Computed values

[PBEsol ΔSCF on r2SCAN+rVV10 geometries] low-cristobalite SiO2 (101) facet terminated by single silanols at 4.9/nm², In atom (in C4H10InO3; bonded to O and C, and to 2 O of the surface) of the adsorbed product of the step O-InEt2* + O3 → O-InEt(OOOEt)* (earlier: InEt3 binds at O-H and loses Et as C2H6), at a coverage of 0.61/nm² (remark: its lab check passed, but had no case like this; its calibration, in a metal, may not carry over; the product may have lower forms): EB(In 3d5/2) (adsorbate-free surface E_vac = 0, calibrated to one experimental line) = 450.80 eV
[HSE06 ΔSCF on r2SCAN+rVV10 geometries] zinc-blende ZnS(110), with one H2S for each top Zn, a third of them split into SH and H, In atom (in C2H6In; bonded to 2 C, and to 2 S of the surface) of the adsorbed product of the step S-H* + InMe3 → S-InMe2* + CH4, coverage 0.82 per nm² (remark: its lab check passed, but had no case like this; the surface is metastable, as it has a lower form; its calibration, in a metal, may not carry over; the product may have lower forms): EB(In 3d5/2) (adsorbate-free surface E_vac = 0, calibrated to one experimental line) = 449.44 eV
[HSE06 ΔSCF on r2SCAN+rVV10 geometries] pristine InP (110) facet, surface In atom (bonded to 3 P, and to C of the adsorbate; level with the adsorbate-free surface's top heavy atom) beside the adsorbed product of the step AlMe3 → AlMe2* + Me*, at a coverage of 0.68/nm² (remark: its lab check passed, but had no case like this; its calibration, in a metal, may not carry over; the product may have lower forms): EB(In 3d5/2) (adsorbate-free surface E_vac = 0, calibrated to one experimental line) = 448.87 eV
[HSE06 ΔSCF on r2SCAN+rVV10 geometries] hydroxylated wurtzite ZnO(0001) surface with 5.6 OH per nm² in bridge sites, In atom (in CH3In; bonded to C, and to 3 O of the surface) of the adsorbed product of the step O-H* + O-InMe2* → (O)2InMe* + CH4 (earlier: InMe3 binds at O-H and loses Me as CH4), at a coverage of 0.92/nm² (remark: its lab check passed, but had no case like this; the slab has an unscreened polarization field; the slab's own field lowers the top's lines by roughly 0.2 eV against the substrate's; its calibration, in a metal, may not carry over; the product may have lower forms): EB(In 3d5/2) (adsorbate-free surface E_vac = 0, calibrated to one experimental line) = 447.68 eV
[r2SCAN ΔSCF on r2SCAN+rVV10 geometries] hydroxylated monoclinic HfO2(-111), with 2.3 terminal OH, 2.3 bridging OH and 2.3 H2O per nm², In atom (in C2H6In; bonded to 2 C, and to 2 O of the surface) of the adsorbed product of the step O-H* + InMe3 → O-InMe2* + CH4, coverage 0.76 per nm² (remark: its lab check passed, but had no case like this; its calibration, in a metal, may not carry over; the product may have lower forms): EB(In 3d5/2) (adsorbate-free surface E_vac = 0, calibrated to one experimental line) = 449.45 eV
[r2SCAN ΔSCF on r2SCAN+rVV10 geometries] Ge(100)-(2×1):H,OH with one of each on every dimer and all OH along the same edge of the row, In atom (in C2H6In; bonded to 2 C, and to 2 O of the surface) of the adsorbed product of the step O-H* + InMe3 → O-InMe2* + CH4, at a coverage of 0.78/nm² (remark: its lab check passed, but had no case like this; its calibration, in a metal, may not carry over; the product may have lower forms): EB(In 3d5/2) (adsorbate-free surface E_vac = 0, calibrated to one experimental line) = 449.19 eV
[PBEsol ΔSCF on r2SCAN+rVV10 geometries] pristine GaN (10-10) facet, In atom (bonded to 3 C, and to N of the surface) of intact adsorbed InMe3, at a coverage of 1.01/nm² (remark: its lab check passed, but had no case like this; its calibration, in a metal, may not carry over; at best metastable, as a reacted form is lower): EB(In 3d5/2) (adsorbate-free surface E_vac = 0, calibrated to one experimental line) = 448.66 eV
[HSE06 ΔSCF on r2SCAN+rVV10 geometries] OH-terminated bixbyite In2O3(111) with a bridging OH density of 3.4 nm⁻², surface In atom (bonded to 5 O, and to N of the adsorbate; 1.5 Å below the adsorbate-free surface's top heavy atom) beside the adsorbed product of the step O-H* + Ta(NMe2)5 → O-Ta(NMe2)4* + HNMe2, at a coverage of 0.56/nm² (remark: its lab check passed, but had no case like this; its calibration, in a metal, may not carry over; the product may have lower forms): EB(In 3d5/2) (adsorbate-free surface E_vac = 0, calibrated to one experimental line) = 448.41 eV